First-principles data

detailed balance with unit sticking on optB88-vdW//rev-vdW-DF2 predicts that SiCl3I adsorbed on Si-terminated TaSi2(10-12) (remark: the same calculation in rev-vdW-DF2 missed its lab check on binding energies) has a log10 k$_{des}$(200 °C) in s⁻¹ of 10.9, a log10 k$_{des}$(300 °C) in s⁻¹ of 11.8 and a log10 k$_{des}$(400 °C) in s⁻¹ of 12.5.